We ran optB88-vdW//rev-vdW-DF2 on the reaction H2O* + O* → 2 OH* on Ru(0001) precovered with 9.8 CO per nm² (1.02 nm² cell) (remark: not checked against measurements) and found that its ΔE_r (each adsorbed species calculated separately) is 0.11 eV.
We ran r2SCAN+rVV10 on the reaction Hf(OtBu)4 → Hf(OtBu)3* + OtBu* (Hf(OtBu)4 = tetrakis(tert-butoxo)hafnium) at a full inhibitor layer of ethanol (bound by EtOH → C2H5O* + ½ H2; 6.7 per nm²), less one molecule per cell, on bare tungsten(110) (1.48 nm² cell) (remark: not checked against measurements; a product has no bond to the surface, and might desorb; includes a rearrangement of the surface; the inhibitors move aside, over an unknown barrier; the reference layer relaxed to a lower form) and found that its reaction energy with the products still adsorbed, referenced to the separated reactants is 0.90 eV.